Computed values

HSE06 predicts that AsNb10Sn3Ta2 (space group No. 47) has an average DOS within approximately ±0.4 eV of the Fermi level of 0.749 states/eV per atom.
HSE06 gives the Cu6La2P3(10-10) surface (space group No. 189) (slab thickness = 6.2 Å) a calculated band gap Eg of 0.0 eV.